Q: What does revPBE give for Sn₄Cu₄NiAu₃ (Amm2, #38)?
A: The density of states N(E) averaged over approximately E_F ± 0.4 eV is 0.330 states/eV per atom.

Q: What does SevenNet-l3i5 (machine-learned potential) give for HfZrFe2Si2 (P-62m)?
A: The lowest ω_opt(Γ) (< 0 if imaginary) is 84.25 1/cm.

Q: What does GGA-PBE give for In2NTe (R-3m)?
A: The formation enthalpy is 0.32 eV atom⁻¹.

Q: What does GGA-PBE give for SrCaMn2Bi4 (P4mm) (+1.2% uniaxial strain along [100]) (remark: not the ground state; doubtful)?
A: The density of states N(E) averaged over approximately E_F ± 0.2 eV is 0.687 states/eV per atom.

Q: What does HSE03 give for a sheet of BiSbSe3 (+2.4% biaxial strain in its plane) (remark: doubtful)?
A: The EA is 5.22 eV.

Task: estimate the GGA-PBEsol result for PdRuMn₆ (P6̄m2, #187) (+1.5% (0001) biaxial strain).
Answer: cell volume per atom 11.5 Å³ per atom

Q: What does GGA-PBE give for Mo₃Ta₃N₄ (P4mm, #99) (+1% [110] uniaxial strain, lateral dimensions fixed)?
A: The density of states N(E) averaged over approximately E_F ± 0.2 eV is 0.346 states/eV per atom, the E_strain is 2.397 meV/atom and the uniaxial stress (tension positive) is 6.247 GPa.

Q: What does PET-MAD-S 1.6 (machine-learned potential) give for Al₃Y₂BN₆ (Cm, #8)?
A: The cell volume per atom is 12.2 Å³ per atom.